First-principles data

| crystal | symmetry | method | result |
|---|---|---|---|
| GaScNa₂Br₆ | R3 | r²SCAN+rVV10 | d_NN(Sc–Br) 2.64 Å; d_NN(Na–Br) 2.89 Å; d_NN(Ga–Br) 2.95 Å |
| NpRbF₅ | C2/c | DFT (r2SCAN) | d_NN(Np–F) 2.11 Å; d_NN(Rb–F) 2.75 Å |
| CoMnCaP₂ | I4̄m2 | DFT (r2SCAN) | d_NN(Co–P) 2.27 Å; d_NN(Mn–P) 2.27 Å; d_NN(Ca–P) 3.09 Å |
| GaRu₃Ti₂ | P4/mmm | DFT (r2SCAN) | d_NN(Ti–Ru) 2.62 Å; d_NN(Ru–Ga) 2.63 Å |
| La2Sc2Mg15 | R-3m | DFT (r2SCAN) | nearest-neighbour Mg–Mg distance 2.98 Å; nearest-neighbour Sc–Sc distance 2.99 Å; d_NN(La–Sc) 3.55 Å |
| YLa₃P₄ | P2/c | r²SCAN+rVV10 | d_NN(Y–P) 2.91 Å; d_NN(La–P) 2.97 Å |
| Rb5Hg3F12 | P-62m | DFT (r2SCAN) | d_NN(Hg–F) 2.14 Å; d_NN(Rb–F) 2.75 Å |
| ordered Ba₃In₀.₅Ga₀.₅ | I4/mmm | DFT (r2SCAN) | d_NN(Ba–Ga) 3.58 Å; d_NN(Ba–In) 3.58 Å; nearest-neighbour Ba–Ba distance 3.95 Å |
| V₃Ra₂HP₆O₂₂ | P1̄ | r²SCAN+U | d_NN(H–O) 1.19 Å; d_NN(P–O) 1.50 Å; d_NN(V–O) 1.93 Å; d_NN(Ra–O) 2.75 Å |
| IrAg₂Br₄F₂ | C2/m | r²SCAN+rVV10 | d_NN(Ir–F) 1.94 Å; d_NN(Ir–Br) 2.46 Å; d_NN(Ag–F) 2.64 Å |
| Zn₃Pt₁₂Mo | P4/mmm | DFT (r2SCAN) | d_NN(Pt–Zn) 2.71 Å; d_NN(Mo–Pt) 2.75 Å; nearest-neighbour Pt–Pt distance 2.75 Å |
| Pb₄O₈BP | P2₁/c | DFT (r2SCAN) | d_NN(B–O) 1.37 Å; d_NN(P–O) 1.54 Å; d_NN(Pb–O) 2.24 Å |
| Co₆MoTa | Pmm2 | DFT (r2SCAN) | nearest-neighbour Co–Co distance 2.39 Å; d_NN(Mo–Co) 2.52 Å; d_NN(Ta–Co) 2.54 Å |
| CdCaRbF₆ | Imma | DFT (r2SCAN) | d_NN(Cd–F) 2.07 Å; d_NN(Ca–F) 2.23 Å; d_NN(Rb–F) 2.84 Å |
| GaAgCa₃ | Cmcm | DFT (r2SCAN) | d_NN(Ca–Ga) 3.11 Å; d_NN(Ca–Ag) 3.14 Å |
| CoFe₂Cr | P4/mmm | DFT (r2SCAN) | d_NN(Cr–Fe) 2.54 Å; d_NN(Fe–Co) 2.54 Å |